crystal, space group, case, functional, result
Ag₃CuAl₂, "P3m1, no. 156", -, DFT-HSE06, D(E) averaged from about 0.2 eV below to about 0.2 eV above EF 0.214 states/eV per atom
BaIr₂Cu, "R3m, no. 160", "-3.6% biaxial strain parallel to (0001), zero out-of-plane strain", DFT-r2SCAN, D(E) averaged from about 0.2 eV below to about 0.2 eV above EF 0.919 states/eV per atom; mean Fermi velocity ⟨vF⟩ 2.816 10⁵ m/s; elastic strain energy 75.27 meV atom⁻¹; mean in-plane stress (negative in compression) -15.82 GPa
LaY₂ZrO, "P4/mmm, no. 123", -, DFT-PBEsol, D(E) averaged from about 0.2 eV below to about 0.2 eV above EF 0.989 states/eV per atom; GH 45.20 GPa; VRH Young's modulus 113.5 GPa; elastic modulus C11 125.5 GPa; elastic modulus C12 66.22 GPa; elastic modulus C13 47.20 GPa
Sr₃InO, "Pm-3m, no. 221", -, DFT (LDA), D(E) averaged from about 0.2 eV below to about 0.2 eV above EF 1.002 states/eV per atom